## magnesium diffusion along the coincidence-site-lattice interface between iridium (111) and titanium-terminated TiN(111), 16:13 supercell match, relative rotation 13.9°, with the strain (0.8% and 0.8%) applied to TiN
GGA-PBEsol results
remark: the same calculation in r2SCAN missed its lab check; an idealized interface; metastable, as the host can rebuild around the defect
relative energy of the substitutional Mg–vacancy pair on Ir sites, referenced to the most stable Mg state there: 1.42 eV